Calculated properties

At the PBE level, Ga2CS (P3m1) shows a hole mass (harmonic mean over directions) of 0.296 m_e, a shear modulus (Hill average) of 50.79 GPa, a Young's modulus (Hill average) of 126.0 GPa, an elastic constant C11 of 202.4 GPa, an elastic constant C12 of 60.65 GPa and an elastic constant C13 of 27.08 GPa.